Calculations on WNb5Al2 (P-4m2) (cell parameters taken from WMo5Al2) with hybrid DFT (HSE06) yield a calculated band-gap energy of 0.00 eV.